* perovskite PbZrO3, stress-free, space group R3c, pseudocubic axes a ≤ b ≤ c: LDA (remark: the same calculation in PBEsol on the r2SCAN+rVV10 structure missed its lab check) high-frequency dielectric constant along a 6.28, optical dielectric constant along the b axis 6.29, cc component of the high-frequency dielectric tensor ε_∞ 6.29
* KNbO3 crystallized in a perovskite lattice, (001)-oriented film under +1% biaxial strain, Amm2 phase, pseudocubic axes with a ≤ b: PBEsol on r2SCAN+rVV10 geometries (remark: this method missed its lab check) high-frequency dielectric constant along a 5.18, optical dielectric constant along the b axis 5.18, cc component of the high-frequency dielectric tensor ε_∞ 5.91
* perovskite (CaTiO3)_8 containing 7 substitutional Zr at Ti positions, one quasi-random atomic arrangement, vanishing stress tensor, symmetry P-1, pseudo-cubic axes a, b, c from shortest to longest: GGA-PBEsol (remark: the same calculation in PBEsol on the r2SCAN+rVV10 structure missed its lab check) high-frequency dielectric constant along a 4.80, optical dielectric constant along the b axis 4.87, cc component of the high-frequency dielectric tensor ε_∞ 4.89
* rutile-type TiO2 with 1 Sn substituted for Ti per 8 formula units, (110) film, -2% biaxial strain, space group C2/m, ideal rutile axes with a ≤ b: LDA (remark: the same calculation in PBEsol on the r2SCAN+rVV10 structure missed its lab check) high-frequency dielectric constant along a 6.67, optical dielectric constant along the b axis 6.67, cc component of the high-frequency dielectric tensor ε_∞ 7.81
* CaTiO3 crystallized in a perovskite lattice, (001) epilayer on LaNiO3 with no strain relaxation, P21/m structure, pseudocubic coordinates with a ≤ b: LDA (remark: the same calculation in PBEsol on the r2SCAN+rVV10 structure missed its lab check) high-frequency dielectric constant along a 6.30, optical dielectric constant along the b axis 6.30, cc component of the high-frequency dielectric tensor ε_∞ 6.29
* anatase TiO2 with 1 Be for Ti and 2 F for O in 8 formula units, lowest arrangement found, stress-free, space group P1, the ideal anatase cell's axes a ≤ b: LDA (remark: the same calculation in PBEsol on the r2SCAN+rVV10 structure missed its lab check) high-frequency dielectric constant along a 6.10, optical dielectric constant along the b axis 5.60, cc component of the high-frequency dielectric tensor ε_∞ 5.47
* BaZrO3 crystallized in a perovskite lattice, film orientation: (111), biaxial strain: +2%, SG: R-3c, axes: pseudocubic, a ≤ b ≤ c: PBEsol on r2SCAN+rVV10 geometries (remark: this method missed its lab check) high-frequency dielectric constant along a 4.95, optical dielectric constant along the b axis 4.95, cc component of the high-frequency dielectric tensor ε_∞ 4.95
* layered Ruddlesden-Popper perovskite Sr5Ti4O13, (001) film at +0.5% biaxial strain, space group Ccc2, the ideal Ruddlesden-Popper cell's axes a ≤ b: PBEsol on r2SCAN+rVV10 geometries (remark: this method missed its lab check; its symmetry isn't settled) high-frequency dielectric constant along a 5.84, optical dielectric constant along the b axis 5.84, cc component of the high-frequency dielectric tensor ε_∞ 5.67
* perovskite (SrTiO3)_8 containing 4 substitutional Ca at Sr positions, one quasi-random cell, (001) film clamped to the lattice of LaNiO3, space group Pm, pseudocubic axes a ≤ b: LDA (remark: the same calculation in PBEsol on the r2SCAN+rVV10 structure missed its lab check; for one orientation of the dopants) high-frequency dielectric constant along a 6.21, optical dielectric constant along the b axis 6.25, cc component of the high-frequency dielectric tensor ε_∞ 5.77
* (110)-stacked superlattice of perovskite-structured SrTiO3 and CaZrO3, 1 and 1 cation planes in turn, stress-free, space group Ccc2, pseudocubic axes a ≤ b: GGA-PBEsol (remark: the same calculation in PBEsol on the r2SCAN+rVV10 structure missed its lab check) high-frequency dielectric constant along a 5.10, optical dielectric constant along the b axis 5.10, cc component of the high-frequency dielectric tensor ε_∞ 4.82
* (110)-stacked superlattice of perovskite-structured SrTiO3 and BaZrO3, 3 and 1 cation planes in turn, stress-free, space group Pmc21, pseudocubic axes a ≤ b: LDA (remark: the same calculation in PBEsol on the r2SCAN+rVV10 structure missed its lab check; its symmetry isn't settled) high-frequency dielectric constant along a 5.82, optical dielectric constant along the b axis 5.82, cc component of the high-frequency dielectric tensor ε_∞ 5.40
* rutile TiO2 with 2 Bi for Ti and 1 O vacancy in 16 formula units, lowest arrangement found, stress-free, space group Cm, the ideal rutile cell's axes a ≤ b: GGA-PBEsol (remark: the same calculation in PBEsol on the r2SCAN+rVV10 structure missed its lab check; the rutile cell can't hold a distortion that may lower it) high-frequency dielectric constant along a 7.12, optical dielectric constant along the b axis 7.12, cc component of the high-frequency dielectric tensor ε_∞ 8.21
* perovskite (BaTiO3)_8 containing 3 substitutional Hf at Ti positions, a single stress-free quasirandom cell with Cm symmetry, pseudocubic lattice constants a ≤ b ≤ c: GGA-PBEsol (remark: the same calculation in PBEsol on the r2SCAN+rVV10 structure missed its lab check) high-frequency dielectric constant along a 5.45, optical dielectric constant along the b axis 5.31, cc component of the high-frequency dielectric tensor ε_∞ 5.31
* rutile-type TiO2 with 1 N and 1 F substituted on the O sublattice per 16-formula-unit cell, lowest arrangement found, stress-free, space group Fmm2, the ideal rutile cell's axes a ≤ b: GGA-PBEsol (remark: the same calculation in PBEsol on the r2SCAN+rVV10 structure missed its lab check) high-frequency dielectric constant along a 7.15, optical dielectric constant along the b axis 7.15, cc component of the high-frequency dielectric tensor ε_∞ 8.57
* anatase polymorph of TiO2, space group I41/amd, zero stress, ideal anatase axes with a ≤ b: r2SCAN+rVV10 (remark: not checked against measurements; from finite fields, so perhaps 2-3% low) high-frequency dielectric constant along a 6.13, optical dielectric constant along the b axis 6.13, cc component of the high-frequency dielectric tensor ε_∞ 5.73
* layered Ruddlesden-Popper perovskite Ca3Ti2O7, (001) film at +2% biaxial strain, space group Cmc21, the ideal Ruddlesden-Popper cell's axes a ≤ b: PBEsol on r2SCAN+rVV10 geometries (remark: this method missed its lab check) high-frequency dielectric constant along a 5.29, optical dielectric constant along the b axis 5.29, cc component of the high-frequency dielectric tensor ε_∞ 5.17
* perovskite SrTiO3 with 1 Sc for Ti and 1 Ta for Ti in 8 formula units, lowest arrangement found, stress-free, space group P1, pseudocubic axes a ≤ b ≤ c: GGA-PBEsol (remark: the same calculation in PBEsol on the r2SCAN+rVV10 structure missed its lab check; functionals give different space groups) high-frequency dielectric constant along a 5.76, optical dielectric constant along the b axis 5.75, cc component of the high-frequency dielectric tensor ε_∞ 5.55
* a (001) superlattice of rutile TiO2 and HfO2, 3 and 3 cation planes in turn, stress-free, space group Pm, the ideal rutile cell's axes a ≤ b: GGA-PBEsol (remark: the same calculation in PBEsol on the r2SCAN+rVV10 structure missed its lab check; functionals give different space groups) high-frequency dielectric constant along a 5.68, optical dielectric constant along the b axis 5.60, cc component of the high-frequency dielectric tensor ε_∞ 6.48
* TbScO3 crystallized in a perovskite lattice, space group Pnma, zero stress, pseudocubic axes with a ≤ b ≤ c: GGA-PBEsol (remark: the same calculation in PBEsol on the r2SCAN+rVV10 structure missed its lab check) high-frequency dielectric constant along a 4.90, optical dielectric constant along the b axis 4.90, cc component of the high-frequency dielectric tensor ε_∞ 4.63
* rutile polymorph of TiO2, (110) film strained 50% of the way to the lattice of RhO2, space group Cmm2, the ideal rutile cell's axes a ≤ b: GGA-PBEsol (remark: the same calculation in PBEsol on the r2SCAN+rVV10 structure missed its lab check) high-frequency dielectric constant along a 7.43, optical dielectric constant along the b axis 7.43, cc component of the high-frequency dielectric tensor ε_∞ 8.40
* Mg-doped anatase TiO2 with 1 Mg substituting for Ti and 1 oxygen vacancy per 8 formula units, configuration: lowest energy found, stress: zero, space group: Cm, axes: ideal anatase with a ≤ b: PBEsol on r2SCAN+rVV10 geometries (remark: this method missed its lab check; the anatase cell is probably only metastable) high-frequency dielectric constant along a 5.91, optical dielectric constant along the b axis 5.28, cc component of the high-frequency dielectric tensor ε_∞ 5.49
* rutile polymorph of TiO2, pseudomorphic (001) layer on RuO2, SG P42/mnm, ideal rutile axes a ≤ b: LDA (remark: the same calculation in PBEsol on the r2SCAN+rVV10 structure missed its lab check) high-frequency dielectric constant along a 7.70, optical dielectric constant along the b axis 7.70, cc component of the high-frequency dielectric tensor ε_∞ 8.69
* anatase TiO2 with 1 Ga for Ti and 1 interstitial H in 16 formula units, lowest arrangement found, stress-free, space group P1, the ideal anatase cell's axes a ≤ b: PBEsol on r2SCAN+rVV10 geometries (remark: this method missed its lab check) high-frequency dielectric constant along a 6.66, optical dielectric constant along the b axis 6.54, cc component of the high-frequency dielectric tensor ε_∞ 6.02
* rutile-type TiO2 with 1 Si substituted for Ti per 8 formula units, (101)-oriented film, in-plane lattice fixed to that of SnO2, space group P1, axes as in undistorted rutile: LDA (remark: the same calculation in PBEsol on the r2SCAN+rVV10 structure missed its lab check) high-frequency dielectric constant along a 5.81, optical dielectric constant along the b axis 5.77, cc component of the high-frequency dielectric tensor ε_∞ 7.63
* NaCl-type BaO, stress-free, space group Fm-3m, pseudocubic axes a ≤ b ≤ c: r2SCAN+rVV10 (remark: not checked against measurements; from finite fields, so perhaps 2-3% low) high-frequency dielectric constant along a 3.87, optical dielectric constant along the b axis 3.87, cc component of the high-frequency dielectric tensor ε_∞ 3.87
* rock-salt MgO supercell with 3 of its 16 Mg atoms replaced by Be, SQS, no configurational averaging, zero stress, space group: P1, pseudocubic axes: a ≤ b ≤ c: GGA-PBEsol (remark: the same calculation in PBEsol on the r2SCAN+rVV10 structure missed its lab check) high-frequency dielectric constant along a 3.21, optical dielectric constant along the b axis 3.23, cc component of the high-frequency dielectric tensor ε_∞ 3.18
* anatase polymorph of TiO2 doped substitutionally with 2 Ga (for Ti) and interstitially with 2 H per 8 formula units, most stable arrangement identified, P21 cell fully relaxed at 0 GPa, ideal anatase axis convention with a ≤ b: GGA-PBEsol (remark: the same calculation in PBEsol on the r2SCAN+rVV10 structure missed its lab check) high-frequency dielectric constant along a 6.19, optical dielectric constant along the b axis 6.19, cc component of the high-frequency dielectric tensor ε_∞ 5.26
* NaCl-type SrO, stress-free, space group Fm-3m, pseudocubic axes a ≤ b ≤ c: GGA-PBEsol (remark: the same calculation in PBEsol on the r2SCAN+rVV10 structure missed its lab check) high-frequency dielectric constant along a 3.87, optical dielectric constant along the b axis 3.87, cc component of the high-frequency dielectric tensor ε_∞ 3.87
* anatase TiO2 with 1 Mg for Ti and 1 interstitial Mg in 8 formula units, lowest arrangement found, stress-free, space group P1, the ideal anatase cell's axes a ≤ b: GGA-PBEsol (remark: the same calculation in PBEsol on the r2SCAN+rVV10 structure missed its lab check) high-frequency dielectric constant along a 6.06, optical dielectric constant along the b axis 5.73, cc component of the high-frequency dielectric tensor ε_∞ 5.51
* (Mg, W) co-doped anatase TiO2 (1 Mg_Ti + 1 W_Ti in 8 f.u.), lowest-energy arrangement identified, zero stress, space group P-42m, ideal anatase cell setting with a ≤ b: GGA-PBEsol (remark: the same calculation in PBEsol on the r2SCAN+rVV10 structure missed its lab check) high-frequency dielectric constant along a 6.21, optical dielectric constant along the b axis 6.21, cc component of the high-frequency dielectric tensor ε_∞ 5.76
* anatase polymorph of TiO2 doped substitutionally with 1 Ga (for Ti) and interstitially with 1 H per 8 formula units, most stable arrangement identified, P1 cell fully relaxed at 0 GPa, ideal anatase axis convention with a ≤ b: GGA-PBEsol (remark: the same calculation in PBEsol on the r2SCAN+rVV10 structure missed its lab check) high-frequency dielectric constant along a 6.51, optical dielectric constant along the b axis 6.26, cc component of the high-frequency dielectric tensor ε_∞ 5.77
* rock-salt MgO supercell with 4 of its 16 Mg atoms replaced by Be, 1 SQS cell, (001) film, biax. strain +1%, sp. gr. P1, a_pc ≤ b_pc: GGA-PBEsol (remark: the same calculation in PBEsol on the r2SCAN+rVV10 structure missed its lab check) high-frequency dielectric constant along a 3.20, optical dielectric constant along the b axis 3.21, cc component of the high-frequency dielectric tensor ε_∞ 3.18